Computed values

At the rev-vdW-DF2 level, CHNCHO_ads on copper (111) (remark: this method missed its lab check) shows an E_form using CH₄, NH₃, H₂O and H₂ gases as references of 4.34 eV.
At the DFT-HSE06 level, the Pt(Si) defect in β-silicon nitride (charge -3, spin 1/2, about C1 symmetry, nucleus: Pt with 4 N at 2.00 to 2.28 Å and 1 Si at 2.30 Å, part of the defect and with the most spin) (remark: transition-metal guests' couplings missed their lab check; much of the isotropic part may be the PAW potential's error; the orbital term is left out, and may be large) shows a principal component of A(¹⁹⁵Pt) with the smallest absolute value of 1777 MHz, a middle-magnitude principal ¹⁹⁵Pt HFCC of 1985 MHz, a largest-magnitude principal value of the ¹⁹⁵Pt hyperfine tensor of 2653 MHz and a core-polarization part of the isotropic ¹⁹⁵Pt hyperfine coupling of -818 MHz.